First-principles data

r2SCAN meta-GGA predicts that the (010) surface of β-NaAlO₂ (O-terminated, with NaAl beneath) has an outer atoms move out from slab middle (O) of -0.10 Å.

HSE06 hybrid DFT predicts that the (10-1) surface of BaSrCa2Te4 [P2/m] (ending in Te over SrCa, from the bulk band edges) has an ionization energy of 4.96 eV.

r2SCAN meta-GGA predicts that the (010) surface of Gd2Cu(SO4)2(TeO3)2 [P-1] (ending in O over O and GdSO2Te, from the bulk band edges) has an electron affinity of 5.11 eV.

r2SCAN+rVV10 predicts that the (110) surface of KAlTe₂ [I4/mcm] (terminated by half a plane of K, with Te beneath, from the bulk band edges) has an electron affinity of 1.32 eV.

r2SCAN meta-GGA predicts that the (010) surface of RhRuS₄ [P2₁/c] (terminated by 2 S, with RhRu beneath) has a surface energy of 0.72 J/m².

r2SCAN with HSE06 band edges predicts that a vacancy on the Si sublattice in wurtzite-derived ZnSiN₂ (remark: further charges may be stable) has a unpaired electrons (charge +4) of 0.00, a unpaired electrons (charge +3) of 1, a unpaired electrons (charge +2) of 0.00, a unpaired electrons (charge +1) of 1, a unpaired electrons (charge 0) of 0.00 and a unpaired electrons (charge -3) of 1.

HSE06 hybrid DFT predicts that an As atom occupying a Si lattice site paired with a P atom occupying a Si lattice site in 4H-SiC (remark: shallow levels aren't counted) has a highest stable charge of 2 e and a lowest stable charge of 0 e.

r2SCAN+U predicts that the (001) surface of NaMnF₄ [P2₁/c] (F-terminated, with F and NaMn beneath) has a surface energy of 0.39 J/m².